Computed values

crystal; symmetry; expt.; functional; result
Sc2Ga2AlN5; R3m; -; PET-OMAD-S+D3(BJ) (machine-learned potential); "Voigt–Reuss–Hill shear modulus 156.1 GPa; Hill-averaged Young's modulus 381.6 GPa; C11 456.7 GPa; C12 126.3 GPa; C13 101.0 GPa; C33 492.5 GPa"
Hf2ZrCP; R3m; -; PET-MAD-S 1.6 (machine-learned potential); "Voigt–Reuss–Hill shear modulus 82.58 GPa; Hill-averaged Young's modulus 204.8 GPa; C11 247.3 GPa; C12 67.09 GPa; C13 70.88 GPa; C33 269.1 GPa"
InGaAlN3; Cc; -; PET-OMAD-S (machine-learned potential); "Voigt–Reuss–Hill shear modulus 85.69 GPa; Hill-averaged Young's modulus 219.6 GPa"
Mg2ZrHfS6; R3; -; PET-OMat-S (machine-learned potential); "Voigt–Reuss–Hill shear modulus 29.97 GPa; Hill-averaged Young's modulus 79.01 GPa; C11 116.8 GPa; C12 59.09 GPa; C13 47.69 GPa; C33 111.0 GPa"
SbScAl2O6; R3; -; SevenNet-0 (machine-learned potential); "Voigt–Reuss–Hill shear modulus 75.71 GPa; Hill-averaged Young's modulus 192.7 GPa; C11 287.2 GPa; C12 127.5 GPa; C13 64.53 GPa; C33 214.4 GPa"
Zn6S5Se; P-4m2; -; Stillinger-Weber (force field); "Voigt–Reuss–Hill shear modulus 25.17 GPa; Hill-averaged Young's modulus 68.37 GPa; C11 114.5 GPa; C12 58.48 GPa; C13 66.38 GPa; C33 110.8 GPa"
face-centered cubic titanium; -; "Ti (P63/mmc): Poisson's ratio = 0.31 (polycrystal, 298 K, typical value, isotropic); Ti (alpha, P63/mmc): Young's modulus = 105 GPa (polycrystal); Ti (hcp, P63/mmc): transverse speed of sound = 3092 m/s, or 3.092 km/s (polycrystal); Ti (phase not stated): shear modulus = 44 GPa (listed as C44 of isotropic polycrystal), longitudinal speed of sound = 6070 m/s (polycrystal, 293 K, isotropic, unbounded solid)"; GFN1-xTB (tight binding); "Voigt–Reuss–Hill shear modulus 60.70 GPa; Hill-averaged Young's modulus 160.7 GPa; total energy relative to the hexagonal close-packed (A3) phase -11.79 meV per atom; Poisson's ratio from the Hill-averaged bulk and shear moduli 0.324; polycrystalline longitudinal sound velocity 7.333 km/s; transverse wave speed c_T in a polycrystalline solid 3.745 km/s"
LaAl2N3; P-3m1; -; PET-OMat-S (machine-learned potential); "Voigt–Reuss–Hill shear modulus 64.94 GPa; Hill-averaged Young's modulus 171.7 GPa; C11 228.0 GPa; C12 119.5 GPa; C13 89.11 GPa; C33 425.5 GPa"